Simulation summary

Compound, System, Theory, Remark, "Ta incorporation energy (source: monoclinic TaON, sink: monoclinic ZrO2) [eV per Ta]", Change in E_vac(dopant side) − E_vac(far side) due to doping [eV]
a free-standing (-111) film of 6 cation layers cut from monoclinic (P21/c) ZrO2, "bare, doped with 1 Ta for Zr and 1 N for O per 44 Å² cell, dopants in the second cation layer", PBEsol on r2SCAN+rVV10 geometries, not checked against measurements, 0.299, 0.11